First-principles data

| compound | space group | system | functional | remark | result |
|---|---|---|---|---|---|
| CuAl2 intermetallic | I4/mcm | C16 phase, under uniaxial tensile stress along [110] | r²SCAN | - | lateral strain in the [001] direction at 1% elongation -0.3 %; lateral strain in the [001] direction at 2.5% elongation -0.6 % |
| tantalum nitride (TaN) | P-6m2 | WC structure, under uniaxial compressive stress along [0001] | r²SCAN | past the first instability in r2SCAN | transverse strain ε_[2-1-10] under an applied compressive strain of 20% 5.3 % |
| zirconium carbide (ZrC) | Fm-3m | under [111] uniaxial tensile stress | r²SCAN | past the first instability in r2SCAN | lateral strain normal to both the tensile axis and [1-10] at 17.5% elongation -2.4 %; lateral strain normal to both the tensile axis and [1-10] at 20% elongation -2.7 %; lateral strain normal to both the tensile axis and [1-10] at 22.5% elongation -2.9 %; lateral strain normal to both the tensile axis and [1-10] at 25% elongation -3.2 %; lateral strain normal to both the tensile axis and [1-10] at 27.5% elongation -3.5 %; lateral strain normal to both the tensile axis and [1-10] at 30% elongation -3.7 % |
| AlP | F-43m | in tension along [111], other stresses relaxed | r²SCAN | - | lateral strain in the [1-10] direction at 1% elongation -0.2 %; lateral strain in the [1-10] direction at 2.5% elongation -0.5 %; lateral strain in the [1-10] direction at 5% elongation -0.9 %; lateral strain in the [1-10] direction at 7.5% elongation -1.3 %; lateral strain in the [1-10] direction at 10% elongation -1.5 %; lateral strain in the [1-10] direction at 12.5% elongation -1.7 % |
| Cu | Fm-3m | periodically ordered alloy containing 1 Be_Cu per 16 Cu lattice sites, Cu15Be (neutral, Im-3m), loaded in tension along [110] with the transverse and shear stresses relaxed | r²SCAN | - | lateral strain in the [001] direction at 1% elongation -0.9 %; lateral strain in the [001] direction at 2.5% elongation -2.3 %; lateral strain in the [001] direction at 5% elongation -4.8 %; lateral strain in the [001] direction at 6.2% elongation -6.3 %; lateral strain in the [001] direction at 7.5% elongation -7.9 %; lateral strain in the [001] direction at 10% elongation -12.1 % |
| Mo | Im-3m | ordered alloy with Se on 1 of 16 Mo sites, neutral Mo15Se cell of symmetry Pm-3m, in tension along [100], other stresses relaxed | r²SCAN | - | lateral strain in the [010] direction at 13.3% elongation -4.0 %; lateral strain in the [010] direction at 15% elongation -4.6 %; lateral strain in the [010] direction at 17.5% elongation -5.9 % |
| WC | P-6m2 | WC-type structure, under a constant hydrostatic pressure of 4 GPa, in tension along [2-1-10], other stresses relaxed, stress and strain counted from the hydrostatic state | r²SCAN | - | lateral strain normal to both the tensile axis and [0001] at 1% elongation -0.3 %; lateral strain normal to both the tensile axis and [0001] at 2.5% elongation -0.8 %; lateral strain normal to both the tensile axis and [0001] at 5% elongation -1.5 %; lateral strain normal to both the tensile axis and [0001] at 7.5% elongation -2.3 %; lateral strain normal to both the tensile axis and [0001] at 10% elongation -2.9 %; lateral strain normal to both the tensile axis and [0001] at 12.5% elongation -3.7 % |
| indium phosphide (InP) | F-43m | periodically ordered alloy containing 1 Sn_In per 8 In lattice sites, cell formula In7SnP8, SG F-43m, charge 0, tensile axis [111], other σ_ij = 0 | r²SCAN | - | lateral strain in the [1-10] direction at 15% elongation -2.8 %; lateral strain in the [1-10] direction at 17.5% elongation -2.9 %; lateral strain in the [1-10] direction at 18.8% elongation -2.9 %; lateral strain in the [1-10] direction at 20% elongation -2.8 % |
| GaN | F-43m | in tension along [111], other stresses relaxed | r²SCAN | - | lateral strain normal to both the tensile axis and [1-10] at 1% elongation -0.2 %; lateral strain normal to both the tensile axis and [1-10] at 2.5% elongation -0.4 %; lateral strain normal to both the tensile axis and [1-10] at 5% elongation -0.8 %; lateral strain normal to both the tensile axis and [1-10] at 7.5% elongation -1.0 %; lateral strain normal to both the tensile axis and [1-10] at 10% elongation -1.2 %; lateral strain normal to both the tensile axis and [1-10] at 12.5% elongation -1.2 % |
| PtAl2 intermetallic | Fm-3m | C1 (fluorite) structure, pulled along [100] with a hydrostatic tensile preload held at 2 GPa, other stresses relaxed, stress and strain net of the preload | r²SCAN | past the first instability in r2SCAN | lateral strain in the [010] direction at 25% elongation -8.1 %; lateral strain in the [010] direction at 27.5% elongation -8.6 %; lateral strain in the [010] direction at 30% elongation -9.1 %; lateral strain in the [010] direction at 32.5% elongation -9.6 %; lateral strain in the [010] direction at 35% elongation -9.8 %; lateral strain in the [010] direction at 37.5% elongation -10.2 % |
| molybdenum silicide (Mo3Si) | Pm-3n | Cr3Si-type, uniaxial tension along [110], other stress components relaxed | r²SCAN | past the first instability in r2SCAN | lateral strain in the [001] direction at 20% elongation -3.6 %; lateral strain in the [001] direction at 22.5% elongation -4.0 %; lateral strain in the [001] direction at 25% elongation -4.5 %; lateral strain in the [001] direction at 27.5% elongation -4.9 %; lateral strain in the [001] direction at 30% elongation -5.2 %; lateral strain in the [001] direction at 32.5% elongation -5.6 % |
| VC | Fm-3m | in tension along [100], other stresses relaxed | r²SCAN | past the first instability in r2SCAN | lateral strain normal to both the tensile axis and [010] at 20% elongation -2.6 %; lateral strain normal to both the tensile axis and [010] at 22.5% elongation -2.9 % |